compound; system; method; remark; principal ²⁷Al hyperfine value (smallest in size) [MHz]; principal ²⁷Al hyperfine value (middle in size) [MHz]; principal ²⁷Al hyperfine value (largest in size) [MHz]
α-aluminum(III) oxide; Hf-Ge pair (Hf_Al–Ge_Al), charge +1, spin 1/2, about C3 symmetry, nucleus: Al with 6 O at 1.83 to 1.98 Å, 3.4 Å from the atom with the most spin, mean of 3 alike; HSE06; "this charge is never the stable one; the isotropic part lacks core polarization"; 4.17; 4.33; 6.35